Calculated properties

When an O atom (bonded to 2 Ga and 1 Zn; 3.74 Å from the defect) at interstitial H (charge +1; as a hydroxyl; nearest metals Ga at 2.3 Å, Ga at 2.7 Å, Zn at 2.7 Å, In at 2.8 Å and Zn at 3.0 Å) in a-InGaZnO4 obtained at a quenching rate of 270 K ps⁻¹ is calculated with r²SCAN (remark: such values missed their lab check; a learned potential made the glass), the C_Q (e²qQ/h) of ¹⁷O is 4.24 MHz and the EFG asymmetry parameter η is 0.74.